{"formula": "a-GaZnO (Ga:Zn = 1:2)", "case": "Ga atom (with a share of the trapped electrons; neighbours O at 1.87, 1.89 and 1.99 Å; nearest metal Zn at 2.40 Å; 1.77 Å from the defect) at an O vacancy with one H 3.8 Å away (charge -1; as H on metal; the missing O was bonded to 2 Ga and 1 Zn; the metals nearest to the vacant site are Zn at 1.7 Å, Ga at 1.8 Å, Zn at 2.1 Å, Zn at 2.4 Å and Zn at 2.8 Å)", "xc": "DFT-r2SCAN", "remark": "such values missed their lab check; a learned potential made the glass; metals trap two of the electrons, and in HSE06 such forms are almost never as stable as charge +1", "quadrupole coupling C_Q of ⁷¹Ga [MHz]": -27.5, "field-gradient asymmetry η": 0.67}
{"formula": "2H-MoSe2", "sg": "P63/mmc, no. 194", "case": "cadmium substitutional on molybdenum, each chemical potential set to the energy per atom of the pure element", "xc": "DFT-HSE06", "remark": "a hybrid suits this metal reservoir poorly; not checked against measurements", "formation energy with Fermi level in mid gap [eV]": 4.80, "most stable charge with Fermi level in mid gap [e]": -1, "formation energy with Fermi level at valence band top (charge 0) [eV]": 5.29, "formation energy with Fermi level at valence band top (charge -1) [eV]": 5.50, "formation energy with Fermi level at valence band top (charge -2) [eV]": 6.64}
{"formula": "fluorinated α-Al2O3(0001), with 5.1 terminal F and 5.1 bridging F per nm²", "case": "etch step *AlF2 + HCl(g) → *AlF2-Cl + H (on 1 O) (HCl splitting its H-Cl bond), 1.37 nm² cell", "xc": "transition-state theory on r2SCAN+rVV10", "remark": "not checked against measurements", "log10 of the rate of crossing the barrier in s⁻¹ (from the gas at 1 Torr, per free site, 25 °C)": -1.3, "log10 of the rate of crossing the barrier in s⁻¹ (from the gas at 1 Torr, per free site, 250 °C)": 0.3, "log10 of the rate of crossing the barrier in s⁻¹ (from the gas at 1 Torr, per free site, 600 °C)": 1.3, "log10 of the rate constant of crossing the barrier in s⁻¹ (from the adsorbed state, 25 °C)": 1.7, "log10 of the rate constant of crossing the barrier in s⁻¹ (from the adsorbed state, 250 °C)": 6.4, "log10 of the rate constant of crossing the barrier in s⁻¹ (from the adsorbed state, 600 °C)": 8.9}
{"formula": "reaction Ir(hfac)(CO)2* → Ir(CF3C(O)CC(CF3)O)(CO)2* + H* on Ir(211) precovered with 1.1 hfac per nm²", "case": "1.82 nm² cell, hfac: hexafluoroacetylacetonate", "xc": "harmonic transition-state theory on rev-vdW-DF2", "remark": "this method missed its lab check on clean surfaces' barriers; may be too fast, as any rise to the separated fragments isn't counted", "log10 of the forward rate constant in s⁻¹ (200 °C)": -1.2, "log10 of the forward rate constant in s⁻¹ (300 °C)": 1.2, "log10 of the forward rate constant in s⁻¹ (400 °C)": 3.0, "log10 of the reaction probability per collision from the gas (300 °C, if the layer doesn't block it)": 0.0}
{"formula": "NbSi2", "sg": "P6222, no. 180", "case": "boron interstitial, B2H6 and H2 partial pressures of 1 bar each, compound formation neglected", "xc": "r2SCAN+rVV10 on rescaled r2SCAN geometries", "remark": "not checked against measurements; beyond the dilute limit, so only a formal value", "log10 of the solubility in B atoms per host atom (400 °C)": -1.1, "log10 of the solubility in B atoms per host atom (800 °C)": 1.1}
{"formula": "Si-site C at the commensurate tetragonal WSi2(110)/TiN(111) heterointerface, N-terminated on the TiN side", "case": "1 solute per 0.71 nm², 4:9 surface unit cell match, twist angle 0.2°, TiN strain 1.2% and 0.4%", "xc": "DFT-PBEsol", "remark": "the same calculation in r2SCAN missed its lab check; an idealized interface, with no sites tried inside the TiN; the fracture surfaces are metastable", "Rice-Wang change in the work of separation per solute atom (negative if embrittling) (solute on the WSi2 fracture surface) [eV]": -0.22}
{"formula": "pristine platinum (111) substrate", "case": "O atom (in C3NiO3; bonded to C; O-C 1.13 Å) of the adsorbed product of the step Ni(CO)4 → Ni(CO)3* + CO*, surface coverage 0.94 nm⁻²", "xc": "r2SCAN ΔSCF on r2SCAN+rVV10 geometries", "remark": "its lab check passed, but had no case like this; the program warned about the relaxation's electronic state; the product may have lower forms; a charge-transfer final state, so the main line may lie higher", "core-level O 1s binding energy (from the Fermi level, calibrated to one measured line) [eV]": 532.70}
{"formula": "monoclinic ZrO2", "sg": "P21/c", "case": "C on O's site next to Ti on Zr's site, charge -1, spin 1/2, on the O site with 4 Zr at a mean 2.21 Å, about C1 symmetry, nucleus: C with 1 Ti at 1.99 Å and 3 Zr at 2.26 to 2.35 Å, part of the defect and with the most spin", "xc": "DFT-HSE06", "remark": "this charge is never the stable one", "isotropic ¹³C hyperfine coupling a [MHz]": 34.2, "axial ¹³C hyperfine coupling b (A∥ = a + 2b) [MHz]": 56.7, "net spin on the atom (in its Voronoi cell) [electrons]": 0.708, "net s spin on the atom (in its PAW sphere) [electrons]": 0.017, "net p spin on the atom (in its PAW sphere) [electrons]": 0.342}
{"formula": "the reaction Al(CH3)ClF* → AlClF* + CH3* on Al-terminated D023-ZrAl3(110)", "xc": "optB88-vdW//rev-vdW-DF2", "remark": "the same calculation in rev-vdW-DF2 missed its lab check; the top lies below the separated reactants or products", "activation barrier from the adsorbed reactant [eV]": 0.38, "energy of the transition state relative to the gas-phase reactant [eV]": -1.61}
{"formula": "free-standing (-111) slab of monoclinic (P21/c) ZrO2 with 6 cation layers", "case": "strontium doping in the outermost cation plane, 1 Sr in place of Zr plus 1 O vacancy per 44 Å², bare surfaces", "xc": "r2SCAN+rVV10", "remark": "not checked against measurements", "mean change on doping in the bond vectors of cation layer 1 (counted from the face near the dopants) [Å]": 0.46, "mean change on doping in the bond vectors of cation layer 2 (counted from the face near the dopants) [Å]": 0.08, "mean change on doping in the bond vectors of cation layer 3 (counted from the face near the dopants) [Å]": 0.02, "mean change on doping in the bond vectors of cation layer 4 (counted from the face near the dopants) [Å]": 0.01, "mean change on doping in the bond vectors of cation layer 5 (counted from the face near the dopants) [Å]": 0.00, "mean change on doping in the bond vectors of cation layer 6 (counted from the face near the dopants) [Å]": 0.01}
{"formula": "the aqueous cleavage of the Si-N bond of SiF3-NHSi(CH3)3 (a cluster model of SiCN) by HF2⁻", "case": "3 further explicit waters, etchant at 1 mol/L, associative path", "xc": "ωB97M-V/SMD//B3LYP-D4", "remark": "this method missed its lab check; ωB97M-V's Si-N barriers are far below those from measured etch rates", "Gibbs energy barrier at 25 °C (largest rise from the reactants or any minimum reached first) [kJ/mol]": 32.4, "log10 of the Eyring rate per bond in s⁻¹ (25 °C, 1 mol/L of etchant)": 7.1}
{"formula": "pair of chlorine atoms replacing neighboring selenium atoms on opposite faces of a free-standing 2H-phase WSe2 monolayer", "xc": "r2SCAN+rVV10", "most stable charge with Fermi level in mid gap [e]": 0.00}
{"formula": "SiO2 on the (110) surface of Si0.75Ge0.25 constrained in plane to the silicon lattice", "case": "Si atom (bonded to 1 O at 1.64 Å, 1 N at 1.82 Å and 2 Si at 2.43 to 2.47 Å; bonded to the added N; 0.8 Å into the Si0.75Ge0.25 from the interface) at a Si dangling bond (backed by three Si, a centre of the Pb family) with N in place of the Si (charge 0; 1.2 Å into the Si0.75Ge0.25 from the interface) in a stack", "xc": "r2SCAN ΔSCF on HSE06 geometries", "remark": "atoms' shifts narrowly missed their lab check; one small model of the interface; the frozen core made Si's shifts 12% too large in test molecules", "core-level Si 2p binding-energy shift (relative to the mean line inside the Si0.75Ge0.25 without the defect) [eV]": 1.90}
{"formula": "InP", "case": "gallium substitutional on phosphorus, charge 0, spin 1, about C3v symmetry, nucleus: In with 4 P at 2.56 Å, 6.46 Å from the atom with the most spin, mean of 6 alike", "xc": "DD-PBE0 on HSE06 geometries", "remark": "the ground state is unsure", "net spin on the atom (in its Voronoi cell) [electrons]": 0.013}
{"formula": "amorphous In-Ga-Zn oxide (In:Ga:Zn = 1:1:2)", "case": "Zn atom (bonded to 5 O; to 4 O without the defect; 4.00 Å from the defect) at an O vacancy with one H 3.1 Å away (charge -1; as H on metal; the missing O was bonded to 1 In, 1 Ga and 2 Zn; the metals nearest to the vacant site are In at 1.7 Å, In at 2.1 Å, Zn at 2.2 Å, Ga at 2.7 Å and Zn at 3.2 Å)", "xc": "LAK on r2SCAN geometries", "remark": "such values missed their lab check; a learned potential made the glass; metals trap two of the electrons, and in HSE06 such forms are almost never as stable as charge +1; includes a lasting rearrangement of the glass", "quadrupole coupling C_Q of ⁶⁷Zn [MHz]": 34.4}
{"formula": "clean (110) face of InP", "case": "reaction Te (adatom) + P (top layer) → Te (top layer) + P (adatom) (an adatom's exchange into the top layer), 1.47 nm² surface cell", "xc": "r2SCAN+rVV10", "remark": "not checked against measurements", "activation barrier [eV]": 1.04, "reverse barrier [eV]": 0.75}
{"formula": "a 5-atom Zn cluster on monolayer 1T-HfS2", "case": "lowest form found, unreacted with the surface", "xc": "rev-vdW-DF2", "remark": "the same calculation in r2SCAN+rVV10 missed its lab check", "binding energy per atom against isolated adatoms (positive if bound) [eV]": 0.34, "energy to detach one atom as an isolated adatom [eV]": 0.44, "energy per atom relative to the bulk metal [eV]": 0.60, "binding energy per atom against free atoms (positive if bound) [eV]": 0.50, "energy to split into adsorbed clusters of 3 and 2 atoms [eV]": 0.77}
{"formula": "Cl-substituted γ-InSe (R3m, 6.25% Cl on the Se site, 1.1×10²¹ cm⁻³)", "case": "bulk layered compound, periodically repeated neutral dopant, 3-fold In-coordinated site in the top half of its layer along z, undoped r2SCAN+rVV10 lattice parameters, scalar-relativistic", "xc": "r2SCAN on r2SCAN+rVV10 geometries", "remark": "not checked against measurements; the band is ill-defined at some k-points", "band velocity relative to the undoped band's (corrected for the array's band folding, at the Fermi surface)": 0.95, "spectral weight kept by the unfolded band (at the Fermi surface) [%]": 84, "share of the band on Cl (at the Fermi surface) [%]": 2.8, "share of the band on the replaced atom before doping (at the Fermi surface) [%]": 2.0}
{"formula": "4H-SiC", "case": "chlorine substitutional on carbon adjacent to a scandium substitutional on silicon, lowest formation energy configuration for each q", "xc": "DFT-HSE06", "remark": "not checked against measurements", "change in formation energy at a hydrostatic volume change of -1.5% (charge +2, Fermi level at the valence band top) [meV]": 402, "change in formation energy at a hydrostatic volume change of +1.5% (charge +2, Fermi level at the valence band top) [meV]": -395, "change in formation energy at -2% biaxial strain in the (001) plane (charge +2, Fermi level at the valence band top) [meV]": 1470, "change in formation energy at +2% biaxial strain in the (001) plane (charge +2, Fermi level at the valence band top) [meV]": -1092, "change in formation energy at -1% strain under uniaxial stress along [100] in the most favourable orientation (charge +2, Fermi level at the valence band top) [meV]": 385, "change in formation energy at +1% strain under uniaxial stress along [100] in the most favourable orientation (charge +2, Fermi level at the valence band top) [meV]": -189}
{"formula": "a-InZnO (In:Zn = 1:2)", "case": "O atom (bonded to 3 In and 1 Zn; 3.95 Å from the defect) at interstitial H (charge +1; as a hydroxyl; nearest metals Zn at 2.5 Å, Zn at 2.5 Å, Zn at 2.7 Å, Zn at 2.7 Å and In at 2.8 Å)", "xc": "LAK on r2SCAN geometries", "remark": "such values missed their lab check; a learned potential made the glass; the sign means little, as η is near 1", "quadrupole coupling C_Q of ¹⁷O [MHz]": 2.18}
{"formula": "Al-doped Zn2SnO4 (P4122), 12.5% Al_Zn, 3.1×10²¹ cm⁻³", "case": "q = 0 dopants repeated periodically, site bonded to 6 O, r2SCAN lattice constants of the undoped host", "xc": "DFT-r2SCAN", "remark": "not checked against measurements", "mean linear lattice strain if the cell were freed [%]": -0.029, "lattice strain along c if the cell were freed [%]": 0.199, "lattice strain perpendicular to c if the cell were freed [%]": -0.144, "linear lattice strain per dopant density [Å³]": -0.10, "calculated change in the band gap from the dopants' lattice strain alone [eV]": -0.004}
{"formula": "hydroxylated m-HfO2(-111) (2.3 terminal OH and 2.3 μ-OH per nm²)", "case": "band of the rock of CH3 bonded to C (mixed with the twist of CH2 bonded to C and Zn; the lower in wavenumber of 2 such; 2 modes per cell) at the reacting site after the step O-H* + ZnEt2 → O-ZnEt* + C2H6, cell area 1.3 nm²", "xc": "rev-vdW-DF2", "remark": "such values missed their lab check in r2SCAN+rVV10; the product may have lower forms", "harmonic wavenumber (intensity-weighted mean) [cm-1]": 917}
{"formula": "bare, distorted (100) surface of cubic TaN", "case": "surface Ta atom (bonded to 5 N, and to Cl of the adsorbate; 0.7 Å below the adsorbate-free surface's top heavy atom; one of 2 alike) beside intact adsorbed WCl5, surface coverage 0.65 nm⁻²", "xc": "PBEsol ΔSCF on r2SCAN+rVV10 geometries", "remark": "its lab check passed, but had no case like this; the thin slab distorts; the surface is metastable, as it has a lower form; the slab is probably too thin, so it may be 0.4 eV off; its calibration, in a metal, may not carry over", "core-level Ta 4f7/2 binding energy (from the Fermi level, calibrated to one measured line) [eV]": 23.85}
{"formula": "Ag(100) surface carrying 9.0 adsorbed fluorine atoms per nm², with no termination before adsorption", "case": "reaction F(g) → F(surface), 1.33 nm² surface cell", "xc": "RPBE//r2SCAN+rVV10", "remark": "r2SCAN+rVV10 missed its lab check", "mean reaction energy (from zero up to this coverage) [eV]": -3.05}